Computed values

KO$_{4}$Pu in C2/c by r2SCAN => mean electron effective mass 4.60 m_e
MnRh2S4 in Fd-3m by r2SCAN => mean electron effective mass 0.53 m_e
C$_{16}$H$_{11}$N$_{4}$O$_{3}$Re in P$\bar{1}$ by r2SCAN+rVV10 => mean electron effective mass 12.00 m_e
BiO$_{3}$Sm in C2/m by r2SCAN => mean electron effective mass 0.55 m_e
Co$_{2}$IrO$_{6}$ in P4$_{2}$/mnm by r2SCAN+U => mean electron effective mass 3.00 m_e
AsLiO$_{6}$Te in P$\bar{3}$1c by r2SCAN => mean electron effective mass 0.49 m_e
Cl$_{4}$Rb$_{2}$V in I4/mmm by r2SCAN+U+rVV10 => mean electron effective mass 1.40 m_e
GePdS$_{2}$Se in C2/m by r2SCAN+rVV10 => mean electron effective mass 0.46 m_e
Cd$_{2}$F$_{8}$Si in C2/m by r2SCAN => mean electron effective mass 0.53 m_e
Br$_{8}$Rb$_{2}$Zr in C2/m by r2SCAN+rVV10 => mean electron effective mass 1.50 m_e
GdKNaNbO$_{5}$ in P4/nmm by r2SCAN => mean electron effective mass 0.87 m_e
Ca$_{2}$P$_{4}$Ru in P2$_{1}$/c by r2SCAN => mean electron effective mass 0.37 m_e
Zn2Si2As3P in C2 by r2SCAN => mean electron effective mass 0.38 m_e
GeO2N in Pm by r2SCAN+rVV10 => mean electron effective mass 0.73 m_e
vacancy-ordered double perovskite Br$_{6}$Cs$_{2}$Pd by r2SCAN+rVV10 => mean electron effective mass 0.56 m_e
C$_{8}$H$_{13}$NO$_{2}$ in P2$_{1}$ by r2SCAN+rVV10 => mean electron effective mass 5.50 m_e